Calculations on MoO2Cl2 adsorbed on hydroxylated monoclinic ZrO2(001), with 7.5 bridging OH per nm² (coverage 0.93 per nm², intact) with r²SCAN+rVV10 (remark: partly dissociated, with a bond stretched by over 18%; distant slab atoms move, so it may depend on the cell's size) yield a min. d(Cl–Zr), adsorbate Cl to surface Zr of 2.67 Å, a min. d(Mo–O), adsorbate Mo to surface O of 1.94 Å, a min. d(O–Zr), adsorbate O to surface Zr of 2.32 Å, a largest change in molybdenum-chlorine bond length on adsorption of 0.447 Å and a largest change in molybdenum-oxygen bond length on adsorption of 0.072 Å.